NiFe, (001) film, about 8 Å thick ({311} on the underlying cubic axes), with Mn for the outermost Fe
functional: GGA-PBEsol
total magnetic moment per atom: 1.90 Bohr magnetons per atom

Fe1 Sb1(11-20) (space group P6<sub>3</sub>/mmc), 8.0 Å film
functional: GGA-PBE
total magnetic moment per atom: 0.95 Bohr magnetons per atom

Ni, (0001) film, about 12 Å thick, with Co for the outermost Ni
functional: r²SCAN
total magnetic moment per atom: 1.12 Bohr magnetons per atom

B2 NiMn(110) (space group Pm-3m), 6.1 Å film
functional: revPBE
total magnetic moment per atom: 2.18 Bohr magnetons per atom

Fe1 Ni3, (111) film, about 8 Å thick, with Pt for the outermost Ni
functional: revPBE
total magnetic moment per atom: 1.07 Bohr magnetons per atom

RhCo2Ni (space group Pmm2)
functional: r²SCAN
total magnetic moment per atom: 1.36 Bohr magnetons per atom

isoferroplatinum (FePt<sub>3</sub>)
functional: GGA-PBEsol
total magnetic moment per atom: 1.08 Bohr magnetons per atom
measured: FePt3 (disordered, Fm-3m): saturation moment per atom 1 μB (disordered by plastic deformation, 24.9 at.% Fe)

Cr1 Cu1 S2(11-20) (space group R3m), 3.5 Å film
functional: GGA-PBEsol
total magnetic moment per atom: 0.75 Bohr magnetons per atom

hexagonal FeGe(10-10), 5.7 Å film
functional: LDA
total magnetic moment per atom: 0.95 Bohr magnetons per atom

Hg2Ba4CoCuO8 (space group I4/mmm)
functional: WC
total magnetic moment per atom: 0.12 Bohr magnetons per atom

Cr1 Mo1 O6 Sr2 (space group P4/mmm)
functional: SCAN
remark: not the ground state
total magnetic moment per atom: 0.26 Bohr magnetons per atom

Cr1 F2(001) (space group P2<sub>1</sub>/c), 11.8 Å film
functional: HSE
total magnetic moment per atom: 1.33 Bohr magnetons per atom

corundum V<sub>2</sub>O<sub>3</sub>(0001) (space group R-3c), 9.5 Å film
functional: PBEsol+U
remark: doubtful: the run may have ended in a false, metastable or unconverged electronic or spin state
total magnetic moment per atom: 0.60 Bohr magnetons per atom

Co2 Fe1, (0001) film, about 12 Å thick ({111} on the underlying cubic axes), with Ir for the outermost Co
functional: PW91
total magnetic moment per atom: 1.33 Bohr magnetons per atom

Co1 Cu2 Ni1 (space group Pmmm)
functional: LDA
total magnetic moment per atom: 0.49 Bohr magnetons per atom

Co1 Hf1, (110) film, about 9 Å thick, with Fe for the outermost Hf
functional: GGA-PBEsol
total magnetic moment per atom: 1.21 Bohr magnetons per atom